Simulation summary

Compound & System & Functional & Remark & Result \\
\hline
gaseous tetraisopropoxohafnium (Hf(OiPr)4) & C atom (bonded to 3 H and C; one of 8 alike), isolated-molecule calculation & PBEsol ΔSCF on r2SCAN+rVV10 geometries & its lab check passed, but lacked some of these elements & C 1s binding energy (referenced to the vacuum level, calibrated to one measured line) 290.19 eV; XPS chemical shift of C 1s vs. C bonded to 4 H in CH₄(g) -0.65 eV \\
bare Ru(0001) & C atom (bonded to 3 H and C; one of 2 alike) of intact adsorbed iPrOH, coverage 0.99 per nm² & PBEsol ΔSCF on r2SCAN+rVV10 geometries & - & BE(C 1s) relative to the Fermi edge with single-line experimental calibration 284.52 eV \\
Mo(110) (clean surface) & C atom (bonded to 3 H and N; 2.8 Å above the adsorbate-free surface's top heavy atom; one of 4 alike) of intact adsorbed Sn(NMe2)4, at a coverage of 0.89/nm² & RPBE ΔSCF on r2SCAN+rVV10 geometries & its lab check passed, but had no case like this; at best metastable, as a reacted form is lower & BE(C 1s) relative to the Fermi edge with single-line experimental calibration 285.27 eV \\
uncovered (111) face of CoSi₂ with a terminal silicon–cobalt–silicon trilayer & C atom (in C2H8NSi; bonded to 3 H and N; one of 2 alike) of reacted SiH3(NMe2) (split into C2H8NSi (on Co and Si) and H (on Co and Si)), at a coverage of 0.91/nm² & RPBE ΔSCF on r2SCAN+rVV10 geometries & its lab check passed, but had no case like this; other products may be lower & BE(C 1s) relative to the Fermi edge with single-line experimental calibration 285.64 eV \\
hydroxylated monoclinic HfO₂(-111) surface (2.3 terminal OH/nm², 2.3 bridging OH/nm²) & C atom (in C12H30HfN3; bonded to 2 H, N, C and Hf) of the adsorbed product of the step O-H* + Hf(NEt2)4 → O-Hf(NEt2)3* + HNEt2, at a coverage of 0.76/nm² & r2SCAN ΔSCF on r2SCAN+rVV10 geometries & its lab check passed, but had no case like this; the product may have lower forms & C 1s BE (vs. E_vac of the adsorbate-free surface, one-point calibration to experiment) 290.70 eV \\
Rh(111) (clean surface) & C atom (bonded to 3 H and N; one of 8 alike) of intact adsorbed Sn(NMe2)4, at a coverage of 1.01/nm² & r2SCAN ΔSCF on r2SCAN+rVV10 geometries & its lab check passed, but had no case like this; partly dissociated, with a bond stretched by over 18%; at best metastable, as a reacted form is lower; the hole is probably overscreened in this small cell; a charge-transfer final state, so the main line may lie higher & BE(C 1s) relative to the Fermi edge with single-line experimental calibration 285.17 eV \\
bare MgO(100) surface & C atom (bonded to 3 H and C) of intact adsorbed acetic acid, at a coverage of 0.71/nm² & HSE06 ΔSCF on r2SCAN+rVV10 geometries & at best metastable, as a reacted form is lower & C 1s BE (vs. E_vac of the adsorbate-free surface, one-point calibration to experiment) 290.98 eV \\
hydroxylated α-Al2O3(0001), with 15.3 bridging OH per nm² & C atom (bonded to 3 H and Al; one of 2 alike) of intact adsorbed AlMe2F, coverage 0.73 per nm² & r2SCAN ΔSCF on r2SCAN+rVV10 geometries & its lab check passed, but had no case like this & C 1s BE (vs. E_vac of the adsorbate-free surface, one-point calibration to experiment) 287.65 eV \\